DFT results

PET-OMat-S (machine-learned potential) gives trigonal WSiC2 [P3m1] (remark: without LO-TO splitting) a highest zone-center phonon frequency of 769 cm-1. r²SCAN predicts that the (001) surface of HfTiO4 [P2/c] (10.1 Å film) has an ionization energy of 6.30 eV. r²SCAN gives an Al-on-In substitution (next to 10 Au and 2 Ni) in orthorhombic In3AgAu7Ni5 [Amm2] (1/6 substitution) (remark: doubtful: it includes the strain energy of another functional's geometry) a substitution energy of -0.50 eV. vdW-DF-cx gives a 2D slab of monoclinic NbVSe4 [P2/m] (layer count 2) a work function of 5.07 eV. GGA-PBE predicts that RbMoRuAs2 [I-4m2] has a volume of 23.5 Å³/atom. r2SCAN+D3(BJ) predicts that the (100) surface of Sc4InN5 [C2/m] (18.4 Å film) (remark: doubtful: the gap is so narrow that the bands may be crossed or inverted) has a theoretical smallest direct gap of 0.476 eV. GGA-PBEsol gives a neutral Bi vacancy in NaBi3 [P63/mmc] (24-atom cell) a mean outward shift of the defect site's first shell of neighbours of -0.044 Å and a largest shift of a host atom of 0.323 Å. GGA-PBE gives the (11-20) surface plane of trigonal Al2NP [P3m1] (15.7 Å thick) a surface energy of 0.07 J/m2. PBE+D3(BJ) gives a 2D slab of rhombohedral In2SeS [R3m] (1 ML) a theoretical band gap of 1.77 eV. mBJ predicts that monoclinic AlSc2YN4 [P2/m] has a hole mass (harmonic mean over directions) of 0.416 m_e. GGA-PBEsol gives the (110) surface plane of tetragonal GaAgTe2 [I-42d] (11.1 Å thick) a surface energy of 0.31 J/m2. PBE+rVV10L predicts that NaCl-type HfC has a density of states within about 0.4 eV of the Fermi level of 0.145 states/eV per atom.